First-principles data

Rh₅AuIn₄ (space group P4/mmm) / r²SCAN / electrons per atom (filled shells, In 5p): 2.0 / band centre from the Fermi level (filled shells, In 5p): -4.09 eV
Sr₂In₂Sn (space group C2/m) / r²SCAN / electrons per atom (filled shells, In 5s): 1.4 / band centre from the Fermi level (filled shells, In 5s): -5.41 eV / electrons per atom (filled shells, In 5p): 2.6 / band centre from the Fermi level (filled shells, In 5p): -1.90 eV / electrons per atom (filled shells, Sn 5s): 1.4 / band centre from the Fermi level (filled shells, Sn 5s): -7.54 eV
YNiGe₃ (space group I4mm) / r²SCAN / electrons per atom (filled shells, Ge 4p): 2.8 / band centre from the Fermi level (filled shells, Ge 4p): -4.11 eV
Ti₃Cr₃Si₅ (space group C2/m) / r²SCAN / electrons per atom (filled shells, Ti 3d): 3.1 / band centre from the Fermi level (filled shells, Ti 3d): -2.13 eV / electrons per atom (filled shells, Cr 3d): 5.4 / band centre from the Fermi level (filled shells, Cr 3d): -2.28 eV / electrons per atom (filled shells, Si 3p): 2.9 / band centre from the Fermi level (filled shells, Si 3p): -4.01 eV
Cs (space group I4/mmm) / r²SCAN / electrons per atom (filled shells, Cs 5p): 6.0 / band centre from the Fermi level (filled shells, Cs 5p): -11.28 eV
LaRh₂GaSi (space group P4/nmm) / r²SCAN / electrons per atom (filled shells, Ga 4s): 1.1 / band centre from the Fermi level (filled shells, Ga 4s): -6.74 eV / electrons per atom (filled shells, Ga 4p): 2.0 / band centre from the Fermi level (filled shells, Ga 4p): -3.34 eV / electrons per atom (filled shells, Si 3p): 2.7 / band centre from the Fermi level (filled shells, Si 3p): -3.72 eV
ZnRhF6 (space group P-31c) / r²SCAN / electrons per atom (filled shells, Zn 3d): 9.9 / band centre from the valence band top (filled shells, Zn 3d): -4.05 eV / electrons per atom (filled shells, Rh 4d): 6.6 / band centre from the valence band top (filled shells, Rh 4d): -3.21 eV / electrons per atom (filled shells, F 2p): 5.6 / band centre from the valence band top (filled shells, F 2p): -3.83 eV
Ta₁₂WO₃₃ (space group C2) / r²SCAN / electrons per atom (filled shells, Ta 5d): 2.3 / band centre from the valence band top (filled shells, Ta 5d): -4.02 eV / electrons per atom (filled shells, W 5d): 3.1 / band centre from the valence band top (filled shells, W 5d): -4.70 eV / electrons per atom (filled shells, O 2p): 4.9 / band centre from the valence band top (filled shells, O 2p): -2.80 eV